DFT results

1. diphosphorus trisulfide (space group Pnma): rev-vdW-DF2 mean atomic volume 20.0 Å³ per atom
2. Pb2H3I (space group P-3m1): revTPSS optical reflectivity at a wavelength of 589 nm 39.45 %, refractive index n (λ = 589 nm) 4.292, absorption index k at 589 nm 0.590, refractive index n (λ = 193 nm) 1.095, absorption index k at 193 nm 1.947
3. In₄AlNSb₄ (space group R3m): HSE formation energy per atom 0.14 eV per atom
4. InGa7Se5S3 (space group P3m1), -3% biaxial strain in the (0001) plane: rev-vdW-DF2 hole effective mass (harmonic mean over directions) 0.358 m_0, strain energy 16.65 meV atom⁻¹, mean in-plane normal stress in the tension-positive convention -3.737 GPa